{"compound": "amorphous WO3 with 4.1 OH per nm² (a model of tungsten's native oxide) versus amorphous HfO2 with 6.7 OH per nm²", "system": "initial uptake of tetrakis(dimethylamido)hafnium after the inhibitor bis(dimethylamino)dimethylsilane (100 Pa; a layer with a one-molecule gap in each cell wherever it stays), precursor at 10 Pa", "method": "transition-state theory on optB88-vdW//r2SCAN+rVV10 (no better than guessing on published processes)", "remark": "r2SCAN+rVV10 missed its lab check on sticking probabilities; first steps on ideal surfaces, not a film's selectivity; one patch of a glass that a learned potential made; this approach missed its lab check on selectivity; uptake on HfO2 may be too high; uptake on oxidised W may be too low", "log₁₀ of the uptake-rate ratio of oxidized W to HfO2 at 150 °C": -6.0, "log₁₀ of the uptake-rate ratio of oxidized W to HfO2 at 250 °C": -6.4, "log₁₀ of the uptake-rate ratio of oxidized W to HfO2 at 350 °C": -6.6}